Calculated properties

We ran r2SCAN ΔSCF on C on N's site next to O on N's site in h-BN in P63/mmc (at the measured lattice, charge 0, atom: B with 1 C at 1.43 Å, 1 N at 1.43 Å and 1 O at 1.54 Å, 1.4 Å from the defect) (remark: such values missed their lab check, which had only other elements) and found that its B 1s binding energy shift with respect to the pristine bulk is -0.65 eV, its B 1s BE shift due to initial-state effects, relative to the perfect lattice is -0.32 eV and its ΔE_B(B 1s) due to final-state effects (vs. the pristine host) is -0.33 eV.
When B_Al–Ge_Al in wurtzite AlN (charge -1, atom: B with 3 N at 1.39 to 1.57 Å, part of the defect) is calculated with r2SCAN ΔSCF (remark: such values missed their lab check, which had only other elements), the B 1s core-level binding energy shift relative to substitutional B on the Al site in charge state 0 is -2.08 eV, the initial-state term of ΔE_B(B 1s) (reference: B on the Al site, defect charge 0) is -1.95 eV and the final-state component of the B 1s CLS (vs. B_Al with q = 0) is -0.13 eV.
When B_Ga–Cu_Ga in zinc-blende GaAs (charge 0, atom: B with 4 As at 2.13 to 2.18 Å, part of the defect) is calculated with r2SCAN ΔSCF (remark: such values missed their lab check, which had only other elements; the ground state's spin is unsure; one k-point can split like atoms by about 0.3 eV; less sure, as charge may have moved towards the hole), the B 1s core-level binding energy shift relative to substitutional B on the Ga site in charge state 0 is -0.22 eV and the final-state component of the B 1s CLS (vs. B_Ga with q = 0) is -0.01 eV.